{"compound": "GaAlB2P4", "space_group": "P3m1", "method": "PET-MAD-S 1.6 (machine-learned potential)", "elastic stiffness coefficient c44 [GPa]": 63.78, "VRH Poisson's ratio": 0.215, "empirically estimated Vickers hardness [GPa]": 11.62, "longitudinal sound speed in the polycrystalline material [km/s]": 8.175, "polycrystalline shear wave velocity [km/s]": 4.924, "elastic Debye temperature θD [K]": 645.5}
{"compound": "PbHfSn2O6", "space_group": "P4mm", "method": "HSE06 hybrid DFT", "calculated band gap [eV]": 2.81}
{"compound": "GaIn3P2Sb2", "space_group": "Amm2", "method": "PET-OMAD-S (machine-learned potential)", "G_Hill [GPa]": 23.23, "modulus of elasticity (Hill average) [GPa]": 60.76, "VRH Poisson's ratio": 0.308, "empirically estimated Vickers hardness [GPa]": 3.507, "longitudinal sound speed in the polycrystalline material [km/s]": 3.979, "polycrystalline shear wave velocity [km/s]": 2.096}
{"compound": "IrLiCs2O6", "space_group": "Fm-3m", "method": "DFT-LDA", "calculated band gap [eV]": 0.45}